Task: estimate the PBEsol (partly with r2SCAN force constants) + T-matrix and Boltzmann transport result for gold replacing carbon (AuC) in 4H-carborundum (4H polytype, C(h) site, q = +1, no phonon-carrier scattering, directionally averaged) (remark: the same calculation in r2SCAN missed its lab check on dopants that give free carriers; the defect's scattering is probably a little low; from a small supercell, whose images affect the defect strongly).
Answer: number density of defects degrading the 300 K lattice thermal conductivity by 10% 1.1e+18 per cm³ and number density of defects degrading the 300 K lattice thermal conductivity by 50% 1.6e+19 per cm³

Q: What does HSE06 (partly with r2SCAN force constants) + T-matrix and Boltzmann transport give for Ga on Mg's site in MgO [Fm-3m] (charge +1, no free-carrier scattering) (remark: the same calculation in r2SCAN missed its lab check on dopants that give free carriers; the defect's scattering is probably a little low)?
A: The number density of defects degrading the 300 K lattice thermal conductivity by 10% is 4.5e+19 per cm³ and the number density of defects degrading the 300 K lattice thermal conductivity by 50% is 7.9e+20 per cm³.

Q: What does HSE06 (partly with r2SCAN force constants) + T-matrix and Boltzmann transport give for iridium replacing aluminum (IrAl) in wurtzite aluminium nitride (+2 charge state, excluding phonon scattering by free carriers, isotropic average) (remark: the same calculation in r2SCAN missed its lab check on dopants that give free carriers; the defect's scattering is probably a little low; from a small supercell, whose images affect the defect strongly)?
A: The number density of defects degrading the 300 K lattice thermal conductivity by 10% is 1.3e+18 per cm³ and the number density of defects degrading the 300 K lattice thermal conductivity by 50% is 3e+19 per cm³.

Task: estimate the HSE06 (partly with r2SCAN force constants) + T-matrix and Boltzmann transport result for the phosphorus monovacancy (V_P) in zinc-blende indium(III) phosphide (charge state +3, free-carrier scattering neglected) (remark: the same calculation in r2SCAN missed its lab check on dopants that give free carriers; the defect's scattering is probably a little low; a lower structure may have been missed; this charge state may not be the stable one).
Answer: number density of defects degrading the 300 K lattice thermal conductivity by 10% 5.7e+17 per cm³ and number density of defects degrading the 300 K lattice thermal conductivity by 50% 1.2e+19 per cm³

Task: estimate the PBEsol (partly with r2SCAN force constants) + T-matrix and Boltzmann transport result for hafnium replacing gallium (HfGa) in zinc-blende gallium(III) arsenide (charge state +1, free-carrier scattering neglected) (remark: the same calculation in r2SCAN missed its lab check on dopants that give free carriers; the defect's scattering is probably a little low; from a small supercell, whose images affect the defect strongly).
Answer: number density of defects degrading the 300 K lattice thermal conductivity by 10% 4.5e+18 per cm³ and number density of defects degrading the 300 K lattice thermal conductivity by 50% 1.1e+20 per cm³

Task: estimate the r2SCAN + T-matrix and Boltzmann transport result for the copper interstitial (Cu_i) in c-boron nitride (charge state +1, free-carrier scattering neglected) (remark: this method missed its lab check on dopants that give free carriers; the defect's scattering is probably a little low; may not be converged in the phonon mesh).
Answer: number density of defects degrading the 300 K lattice thermal conductivity by 10% 2.5e+18 per cm³ and number density of defects degrading the 300 K lattice thermal conductivity by 50% 3.4e+19 per cm³